Calculated properties

PBEsol on HSE06 geometries gives Ca on Al's site next to Mg on Al's site in α-Al2O3 (R-3c) (charge -1, spin 1/2, about C1 symmetry, nucleus: Mg with 6 O at 1.91 to 2.21 Å, part of the defect, 1.99 Å from the atom with the most spin) a CQ(²⁵Mg) of 6.91 MHz and a spin density integrated over the atom's Voronoi cell of -0.001 electrons.
r2SCAN on HSE06 geometries gives an Ag atom occupying a Mg lattice site in MgO (magnesium oxide) (charge +2, spin 1/2, about D4h symmetry, nucleus: Mg with 6 O at 2.04 to 2.11 Å, 4.28 Å from the atom with the most spin, mean of 2 alike) a CQ(²⁵Mg) of 0.24 MHz and a spin density integrated over the atom's Voronoi cell of 0.009 electrons.